diamond cubic Si (Fd-3m), B on Si's site next to interstitial C, charge 0, C2v symmetry by PBEsol at r²SCAN's lattice => d(B–C) at the defect (64-atom host supercell, 1 k-point) 1.474 Å